Within PBEsol, a film with its surfaces parallel to the (001) planes of AgPd6Fe2 (about 8 Å thick (on the ordered crystal's own axes)) is found to have a calculated band gap of 0.00 eV.

ordered Ba0.5Ca0.5Au (110) [P4/mmm] (8.0 Å film) was studied in HSE06, where its calculated band gap equals 0.00 eV.

Within r2SCAN+SOC, AuV8 [I4/mmm] is found to have a calculated band gap of 0.00 eV.

Within PBEsol, GaAu2La2 (100) [P4/mbm] (3.9 Å film) is found to have a calculated band gap of 0.00 eV.